Compound	Case	Functional	Remark	Result
c-Si	Ge_Si–Se_Si, charge +2, atom: Se with 3 Si at 2.49 Å and 1 Ge at 2.62 Å, part of the defect	HSE06 ΔSCF on r2SCAN geometries	such values missed their lab check, which had only other elements; one k-point can split like atoms by about 0.3 eV; less sure, as charge may have moved towards the hole	core-level Se 3d binding-energy shift (relative to Se on Si's site at charge 0) 1.30 eV
2H-WSe2	V_Se–V_Se, 2H polytype, at the measured lattice, charge 0, atom: Se with 3 W at 2.51 to 2.56 Å, 3.2 Å from the defect	PBEsol ΔSCF on r2SCAN geometries	such values missed their lab check, which had only other elements	core-level Se 3d binding-energy shift (relative to the perfect crystal) 0.07 eV